Computed values

crystal & case & method & remark & result \\
\hline
silicon dangling bond back-bonded to three oxygen atoms near the interface of SiO$_{2}$ with Si$_{0.75}$Ge$_{0.25}$(001) coherently strained to Si & 3.6 Å into the amorphous SiO2 from interface 2, total charge 0, reaction: Si-Cl + H2O → Si-OH + HCl & HISS + transition-state theory with a kT/h prefactor & one path at one site in one model; not checked against measurements & zero-point-corrected log10 of the reverse reaction rate in s⁻¹ at 125 °C -6.7; zero-point-corrected log10 of the reverse reaction rate in s⁻¹ at 400 °C 1.5 \\
aqueous [MnF(OH)(H$_{2}$O)$_{4}$] complex & octahedral, sextet & B3LYP-D4/C-PCM with no outer waters & - & d(O–H) of the most positively charged hydrogen 0.970 angstrom; ZPE 280.8 kJ/mol; coordination number of manganese 6 \\